First-principles data

RS-DDH run on silver scandium fluoride AgScF4 in P4/mmm finished: onset of strong absorption (10 per μm) = 7.326 eV, reflectance at 589 nm = 4.786 %, refractive index at 589 nm = 1.560, extinction coefficient at 589 nm = 0.000, refractive index at 193 nm = 1.727, extinction coefficient at 193 nm = 0.003